DFT results

According to PBEsol on r²SCAN+rVV10 geometries, a freestanding HfO2 membrane with (010) faces and 6 cation layers, derived from the polar oIII polymorph (Pca2_1) (polar axis c, 2×1 cell, bare, doped with 1 Al for Hf and 1 interstitial H per 53 Å² cell, dopants in the middle layers) (remark: not checked against measurements) has an energy of solution of aluminum from corundum and H2O, forming monoclinic HfO2 of 0.297 eV per Al.